Calculated properties

Task: estimate the LAK on r2SCAN geometries result for an O atom (bonded to 2 In and 2 Ga; 2.62 Å from the defect) at interstitial H (charge -1; as a hydroxyl; nearest metals Ga at 2.4 Å, In at 2.6 Å, In at 2.6 Å, Zn at 3.0 Å and Ga at 3.2 Å) in InGaZnO4 (amorphous, quench rate = 270 K/ps) (remark: such values missed their lab check; a learned potential made the glass; it may ionize in a larger cell; metals trap two of the electrons, and in HSE06 such forms are almost never as stable as charge +1; includes a lasting rearrangement of the glass).
Answer: quadrupole coupling C_Q of ¹⁷O -2.64 MHz